Calculated properties

Compound	Symmetry	System	Method	Remark	Result	experiment
Ba2CdP2 (100)	Cmc21	slab thickness = 6.7 Å	optPBE-vdW	doubtful: it includes the strain energy of another functional's geometry	surface energy 0.88 J/m2	-
Au	-	-	WC	-	density of states within about 0.4 eV of the Fermi level 0.291 states/eV per atom	-
K2FeC4O4	Fddd	neutral point defect C_{i}, 44-atom host supercell, chemical potentials taken from the elemental phases	GGA-PBEsol	-	formation energy 2.50 eV	-
LaGaAl3 (100)	I4mm	slab thickness = 8.5 Å	PET-OMAD-S (machine-learned potential)	-	surface energy 0.79 J/m2	-
CaAl2Si2-type BaMg2As2	P-3m1	-	r2SCAN+rVV10	-	volume 26.7 Å³/atom	-
AgZnPS4	I-4	point defect Si_{P}, substitution level 1/5	HSE	-	calculated widest gap near the Fermi level 3.579 eV; calculated gap between filled and empty levels 0.000 eV	undoped AgZnPS4 (phase not stated): band gap = 2.76 eV
In2GaAs2Sb	P-3m1	point defect Al_{Ga}, substitution level 1/4	PET-OMat-S (machine-learned potential)	-	substitution energy -0.37 eV	-
V2Co2Zn	P4/mbm	-	GGA-PBEsol	-	volume 12.0 Å³/atom	-
In3GaPSb3	R3m	neutral Sb vacancy (next to 1 Ga and 3 In), 32-atom cell, from the pure elements	PET-MAD-S 1.6 (machine-learned potential)	-	formation energy 2.21 eV	-
SnGe2Si3N8	Imm2	neutral point defect Va_{N} (next to 2 Ge and 2 Si), cell size N_atoms = 28	r2SCAN+rVV10	doubtful	net spin moment of the cell 0.417 μB; largest spin moment on one atom 0.057 μB	-
La2MnIr3	R-3m	-	optB86b-vdW	-	density of states within about 0.4 eV of the Fermi level 0.714 states/eV per atom; spin polarisation near the Fermi level -9.34 %; largest spin moment on one atom 2.883 μB	-
Ti2Cr2C3	C2/m	-	mBEEF	doubtful: it includes the strain energy of another functional's geometry	formation energy -0.44 eV/atom	-
Sn5Te6	C2/m	point defect P_{Te} (site 1 of 3), substitution level 1/18	r2SCAN+rVV10	doubtful: it includes the strain energy of another functional's geometry	substitution energy 0.90 eV	-
NiAu4Zn3	P4/mmm	-	PET-OMat-S (machine-learned potential)	-	volume 15.7 Å³/atom	-
Zr2TiGeO8	Cmmm	point defect S_{O} (next to 1 Ge and 2 Zr), substitution level 1/32	DD-RSH-CAM	-	calculated widest gap near the Fermi level 3.216 eV; calculated gap between filled and empty levels 3.216 eV	-
CsLiTeCl6	P312	-	GGA-PBEsol	-	formation energy -1.29 eV/atom	-